{"formula": "PtCuAl2", "sg": "P2/m", "case": "+1.5% biaxial strain in the (001) plane", "xc": "GGA-PBEsol", "longest Pt bond length in the first coordination shell [angstrom]": 2.874, "relative change in the (001) interplanar spacing [%]": -1.233}
{"formula": "ordered Sc0.5In0.5N", "sg": "#123", "case": "uniaxially strained by -1.5% along [001]", "xc": "optB88-vdW", "remark": "doubtful: the gap is so narrow that the bands may be inverted", "electron effective mass m* [m_e]": 0.08}
{"formula": "Pt2PdNiSi4", "sg": "#6", "case": "under an applied pressure of 12 GPa", "xc": "PET-OMat-S (machine-learned potential)", "cell volume per atom [Å3/atom]": 13.6}
{"formula": "Ba2PbHf3O9", "sg": "#123", "xc": "SevenNet-0 (machine-learned potential)", "stiffness matrix element C44 [GPa]": 79.69, "isotropic Poisson ratio (VRH)": 0.267, "longitudinal wave velocity of the polycrystalline aggregate [km/s]": 5.704, "polycrystalline transverse sound velocity [km/s]": 3.217, "θD^el [K]": 435.2}
{"formula": "ordered AlSe0.875S0.125", "sg": "#6", "xc": "PET-OMAD-S+D3(BJ) (machine-learned potential)", "cell volume per atom [Å3/atom]": 22.9}
{"formula": "CdMnS2", "sg": "#160", "xc": "GGA-PBE", "remark": "not the ground state", "formation energy from the elements [eV atom⁻¹]": -0.60}
{"formula": "GaAlNP", "sg": "#25", "case": "(001)-plane biaxial strain: -0.5%", "xc": "GGA-PBEsol", "remark": "doubtful", "near-Fermi-level density of states (DOS, window half-width ≈ 0.2 eV) [states/eV per atom]": 0.047}
{"formula": "AsBi3", "sg": "#8", "xc": "r²SCAN", "near-Fermi-level density of states (DOS, window half-width ≈ 0.2 eV) [states/eV per atom]": 0.228, "Fermi velocity averaged over the Fermi surface [10⁵ m/s]": 7.685}